Calculated properties

formula & case & method & A(⁷Li) principal value (smallest in magnitude) [MHz] & ⁷Li principal hyperfine coupling constant of intermediate magnitude [MHz] & ⁷Li principal hyperfine coupling constant of largest magnitude [MHz] \\
\hline
aluminum nitride & Li on the Al site, charge -1, spin 1/2, about C3v symmetry, nucleus: Li with 4 N at 1.95 to 2.37 Å, part of the defect, 2.37 Å from the atom with the most spin & HSE & -2.19 & -9.80 & -9.80 \\